Task: estimate the PBEsol on rescaled r2SCAN geometries result for Ta₂Si [I4/mcm, No. 140].
Answer: bulk density of states at the Fermi level 0.499 states/(eV atom)